compound, functional, height h of Mg above the top atoms of the bare surface [Å], off-center displacement of Mg [Å], nearest-neighbor Mg–Ni distance [Å], nearest-neighbor Mg–Al distance [Å], atoms-in-molecules (AIM) charge of magnesium [e], maximum host-atom displacement [Å]
single Mg-for-Al substitution in the terminating Al plane of NiAl(100), rev-vdW-DF2, 0.33, 0.33, 2.62, 2.96, 1.39, 0.07